Computed values

| Formula | Symmetry | System | Method | Result | observed |
|---|---|---|---|---|---|
| AlGeSe | R3̄m, rhombohedral | gap: own, wavelength: 589, thickness: 500 | r2SCAN with independent particles and r2SCAN's gap | independent-particle electronic dielectric constant 8.10 | - |
| Al₂GaInSb₄ | R3m, rhombohedral | - | r2SCAN+rVV10 with independent particles and r2SCAN+rVV10's gap | independent-particle electronic dielectric constant 12.73; difference in optical absorption threshold between polarizations 0.15 eV | - |
| BaO₃Sb | R3̄, rhombohedral | gap: HSE06, wavelength: 589, thickness: 500 | r2SCAN+rVV10 with independent particles and HSE06's gap | independent-particle electronic dielectric constant 5.58 | - |
| Cs₂F₆Hf | P3̄m1, trigonal | gap: HSE06, wavelength: 589, thickness: 500 | r2SCAN with independent particles and HSE06's gap | independent-particle electronic dielectric constant 2.28 | - |
| SnC2O4 | C2/c | - | r2SCAN+rVV10 with independent particles and HSE06's gap | independent-particle electronic dielectric constant 3.45; Vd 25.2; difference in optical absorption threshold between polarizations 0.30 eV; abs. coeff. (589 nm) 0.00 per μm | - |
| CsI₃Si | R3m, rhombohedral | - | r2SCAN+rVV10 with independent particles and HSE06's gap | independent-particle electronic dielectric constant 7.72; difference in optical absorption threshold between polarizations 0.22 eV; abs. coeff. (589 nm) 23.76 per μm | - |
| CdP₂Sn chalcopyrite | - | - | r2SCAN+rVV10 with independent particles and r2SCAN+rVV10's gap | independent-particle electronic dielectric constant 10.98; difference in optical absorption threshold between polarizations 0.10 eV | electronic permittivity 10 (chalcopyrite) |
| BeMoN₄Sr₂ | I4̄, tetragonal | gap: HSE06, wavelength: 589, thickness: 500 | PBE with independent particles and HSE06's gap | independent-particle electronic dielectric constant 6.40 | - |
| B₂K₃Nb₃O₁₂ | P31m, trigonal | - | r2SCAN with independent particles and HSE06's gap | independent-particle electronic dielectric constant 3.88; Vd 23.4; difference in optical absorption threshold between polarizations 0.02 eV; abs. coeff. (589 nm) 0.00 per μm | - |
| P₃Rb₂ | Fmmm, orthorhombic | - | r2SCAN+rVV10 with independent particles and r2SCAN+rVV10's gap | independent-particle electronic dielectric constant 6.52; difference in optical absorption threshold between polarizations 0.29 eV | - |
| NaNbO₂ | P6₃/mmc, hexagonal | - | r2SCAN+rVV10 with independent particles and HSE06's gap | independent-particle electronic dielectric constant 7.09; difference in optical absorption threshold between polarizations 0.31 eV; photovoltaic efficiency limit for an absorber thickness of 500 nm 9.5 %; abs. coeff. (589 nm) 0.00 per μm | - |
| beta-Ga₂Se₃ | - | - | r2SCAN+rVV10 with independent particles and r2SCAN+rVV10's gap | independent-particle electronic dielectric constant 7.65; difference in optical absorption threshold between polarizations 0.53 eV | Ga2Se3 (phase not stated): electronic permittivity 8.9 |
| Li2MgGeS4 | P-42m | gap: own, wavelength: 589, thickness: 500 | r2SCAN with independent particles and r2SCAN's gap | independent-particle electronic dielectric constant 3.57 | - |
| K₂O₄SrZn₂ | C2/m, monoclinic | - | r2SCAN with independent particles and HSE06's gap | independent-particle electronic dielectric constant 3.08; Vd 25.2; difference in optical absorption threshold between polarizations 0.36 eV; abs. coeff. (589 nm) 0.00 per μm | - |
| Al₂CdSb₄Sn | I4̄2m, tetragonal | - | r2SCAN+rVV10 with independent particles and r2SCAN+rVV10's gap | independent-particle electronic dielectric constant 13.18; difference in optical absorption threshold between polarizations 0.18 eV | - |
| tetragonal BaO₂ | - | - | r2SCAN+rVV10 with independent particles and HSE06's gap | independent-particle electronic dielectric constant 3.32; Vd 51.0; difference in optical absorption threshold between polarizations 0.07 eV; abs. coeff. (589 nm) 0.00 per μm | - |
| F₄Li₁₁O₉Ta₃ | Cm, monoclinic | - | r2SCAN+rVV10 with independent particles and HSE06's gap | independent-particle electronic dielectric constant 3.98; difference in optical absorption threshold between polarizations 2.49 eV | - |
| AcBrTe | P2₁/c, monoclinic | - | r2SCAN with independent particles and HSE06's gap | independent-particle electronic dielectric constant 5.14; Vd 9.7; difference in optical absorption threshold between polarizations 0.57 eV; photovoltaic efficiency limit for an absorber thickness of 500 nm 5.2 %; abs. coeff. (589 nm) 0.00 per μm | - |
| CdRbSb | P6̄m2, hexagonal | - | r2SCAN+rVV10 with independent particles and HSE06's gap | independent-particle electronic dielectric constant 10.27; difference in optical absorption threshold between polarizations 1.51 eV; photovoltaic efficiency limit for an absorber thickness of 500 nm 18.0 %; abs. coeff. (589 nm) 10.89 per μm | - |
| F₁₂Hg₃Rb₂Sn₂ | C2/m, monoclinic | - | r2SCAN+rVV10 with independent particles and HSE06's gap | independent-particle electronic dielectric constant 3.11; difference in optical absorption threshold between polarizations 1.28 eV; abs. coeff. (589 nm) 0.00 per μm | - |
| AlGa₃Sb₄ | I4̄2m, tetragonal | - | r2SCAN+rVV10 with independent particles and HSE06's gap | independent-particle electronic dielectric constant 12.53; difference in optical absorption threshold between polarizations 0.01 eV; abs. coeff. (589 nm) 7.40 per μm | - |
| SrSnS3 | Pnma | - | an independent-particle absorption spectrum (r2SCAN, shifted to HSE06's gap) | independent-particle electronic dielectric constant 6.89; static birefringence Δn (IPA) 0.124; index of refraction n(λ → ∞) at the independent-particle level 2.62; difference in optical absorption threshold between polarizations 0.33 eV; calculated absorption onset relative to the band gap 0.38 eV | - |
| Ba₂F₂P₂Sn | P4̄m2, tetragonal | gap: HSE06, wavelength: 589, thickness: 500 | r2SCAN with independent particles and HSE06's gap | independent-particle electronic dielectric constant 6.81 | - |